{"compound": "TlMn2Cl5", "space_group": "Cmcm", "method": "r2SCAN+U+rVV10", "m*h,b [m_0]": 11, "c-axis hole mass mh,c [m_0]": 11, "a-axis hole effective mass [m_0]": 29}
{"compound": "C5H8N2", "space_group": "P2_1/c", "method": "r2SCAN+rVV10", "m*h,b [m_0]": 3.5, "hole eff. mass (18° from bc-plane normal) [m_0]": 5.3, "mh at 18° to [001] [m_0]": 20}
{"compound": "LiTl2AgSe4", "space_group": "I-4", "method": "r2SCAN+rVV10", "hole effective mass mh* in the (001) plane [m_0]": 0.81, "c-axis hole mass mh,c [m_0]": 0.90}
{"compound": "NaNb2O4(PO4)", "space_group": "P2_12_12_1", "method": "DFT (r2SCAN)", "m*h,b [m_0]": 4.0, "a-axis hole effective mass [m_0]": 4.2, "c-axis hole mass mh,c [m_0]": 50}
{"compound": "Ag2CoMnCl6", "space_group": "R3", "method": "r2SCAN+U", "hole effective mass mh* in the (001) plane [m_0]": 2.8, "c-axis hole mass mh,c [m_0]": 9.5}
{"compound": "BaCo(PO4)2", "space_group": "C2/m", "method": "r2SCAN+U", "m*h,b [m_0]": 1.2, "effective mass of holes at an angle of 2° to [10−1] [m_0]": 2.6, "[101] hole mass [m_0]": 12}
{"compound": "Fe2NbBr8", "space_group": "C2/m", "method": "r2SCAN+U+rVV10", "c-axis hole mass mh,c [m_0]": 4.2}
{"compound": "CsCuMn2Cl8", "space_group": "P-3", "method": "r2SCAN+U+rVV10", "hole effective mass mh* in the (001) plane [m_0]": 2.7, "c-axis hole mass mh,c [m_0]": 4.5}
{"compound": "KNa2BiCl6", "space_group": "R3", "method": "r2SCAN+rVV10", "hole effective mass mh* in the (001) plane [m_0]": 10, "c-axis hole mass mh,c [m_0]": 17}
{"compound": "GaZrBr7", "space_group": "Pc", "method": "r2SCAN+rVV10", "m*h,b [m_0]": 9.1, "hole eff. mass (30° from bc-plane normal) [m_0]": 9.9, "effective mass of holes at an angle of 6° to [101] [m_0]": 11}
{"compound": "K2CuMgBr5", "space_group": "Cmc2_1", "method": "r2SCAN+rVV10", "a-axis hole effective mass [m_0]": 1.3, "c-axis hole mass mh,c [m_0]": 5.8}
{"compound": "Cs3LaTm2Te6", "space_group": "C2/m", "method": "r2SCAN+rVV10", "a-axis hole effective mass [m_0]": 0.44, "m*h,b [m_0]": 0.45, "hole effective mass mh* normal to the (001) plane [m_0]": 3.0}
{"compound": "zinc tungstate (ZnWO4)", "space_group": "C2/c", "method": "r2SCAN+rVV10", "effective hole mass along a direction 10° from the a axis [m_0]": 0.91, "hole effective mass mh* at 10° from the (001) normal [m_0]": 1.5, "m*h,b [m_0]": 4.5}
{"compound": "CdMnAl4Se8", "space_group": "P-4", "method": "r2SCAN+rVV10", "hole effective mass mh* in the (001) plane [m_0]": 3.3, "c-axis hole mass mh,c [m_0]": 2.1}
{"compound": "Sr14Nb6O29", "space_group": "P1", "method": "DFT (r2SCAN)", "[110] hole mass [m_0]": 5.2, "[1−10] hole mass [m_0]": 6.7}
{"compound": "K2SmTbO4", "space_group": "P2/m", "method": "DFT (r2SCAN)", "a-axis hole effective mass [m_0]": 1.7, "m*h,b [m_0]": 1.7, "hole effective mass mh* normal to the (001) plane [m_0]": 7.0}
{"compound": "La2MoO6", "space_group": "I4_1/acd", "method": "DFT (r2SCAN)", "hole effective mass mh* in the (001) plane [m_0]": 1.9}
{"compound": "α-LiErO2", "method": "DFT (r2SCAN)", "hole effective mass mh* in the (001) plane [m_0]": 0.60}
{"compound": "PbCo3(CO3)4", "space_group": "R32", "method": "r2SCAN+U", "hole effective mass mh* in the (001) plane [m_0]": 2.9, "c-axis hole mass mh,c [m_0]": 8.6}
{"compound": "Ba2PuO5(OH)", "space_group": "P1", "method": "DFT (r2SCAN)", "effective mass of holes at an angle of 14° to [1−10] [m_0]": 2.7, "effective mass of holes at an angle of 13° to [110] [m_0]": 8.2, "hole effective mass mh* at 10° from the (001) normal [m_0]": 23}
{"compound": "ZrSeSI2", "space_group": "P-1", "method": "r2SCAN+rVV10", "effective mass of holes at an angle of 19° to [1−1−1] [m_0]": 0.68, "effective mass of holes at an angle of 23° to [1−10] [m_0]": 1.6, "effective mass of holes at an angle of 12° to [11−1] [m_0]": 3.0}
{"compound": "perovskite CdVO3", "space_group": "Pnma", "method": "r2SCAN+U", "c-axis hole mass mh,c [m_0]": 3.4, "m*h,b [m_0]": 3.4, "a-axis hole effective mass [m_0]": 3.7}
{"compound": "RbPaTiO5", "space_group": "C2/c", "method": "DFT (r2SCAN)", "mh at 6° to [001] [m_0]": 1.2, "m*h,b [m_0]": 3.1, "hole eff. mass (6° from bc-plane normal) [m_0]": 13}
{"compound": "Na5ErMo4O16", "space_group": "I41/a", "method": "DFT (r2SCAN)", "hole effective mass mh* in the (001) plane [m_0]": 12, "c-axis hole mass mh,c [m_0]": 14}